First-principles data

compound & symmetry & method & result \\
\hline
CsLaSn$_{2}$Br$_{8}$ & P$\bar{1}$ & r2SCAN+rVV10 & calculated direct band gap 3.29 eV; calculated E$_{g}$ (with SOC) 3.06 eV \\
Ca$_{6}$Mg$_{2}$P & Fm$\bar{3}$m & DFT (r2SCAN) & interband contribution to ε$_{2}$ at 0.5 eV 41; interband contribution to ε$_{2}$ at 0.75 eV 23; interband contribution to ε$_{2}$ at 1 eV 18; interband contribution to ε$_{2}$ at 1.25 eV 15; interband contribution to ε$_{2}$ at 1.5 eV 12; interband contribution to ε$_{2}$ at 2 eV 4.8 \\
TaMnFeCo & F$\bar{4}$3m & DFT (r2SCAN) & calculated electronic band gap 0.0 eV \\
Cs2KGdI6 & Fm-3m & r2SCAN+rVV10 & highest I NQR frequency 44.3 MHz \\
Rb$_{6}$MgS$_{4}$ & P6$_{3}$mc & hybrid DFT (HSE06) & calculated direct band gap 2.94 eV; calculated E$_{g}$ (with SOC) 2.94 eV \\
VSb(SeO$_{3}$)$_{4}$ & P2$_{1}$/c & DFT (r2SCAN) & compression modulus 43 GPa \\
AgIn(SO$_{4}$)$_{2}$ & R$\bar{3}$ & DFT (r2SCAN) & E_above_hull 14 meV/atom; cohesive energy of the solid 4.23 eV/atom; mass per unit volume 4.67 g/cm3 \\
C$_{34}$H$_{28}$Cl$_{4}$Cu$_{2}$N$_{2}$O$_{8}$ & P$\bar{1}$ & r2SCAN+rVV10 & electric field gradient V$_{zz}$ at N -8.87 ×10²¹ V/m²; electric field gradient asymmetry η at the nitrogen nucleus 0.44; magnitude of the N quadrupole coupling constant 4.38 MHz; highest N NQR frequency 3.77 MHz; electric field gradient V$_{zz}$ at Cu -17.7 ×10²¹ V/m²; electric field gradient asymmetry η at the copper nucleus 0.04 \\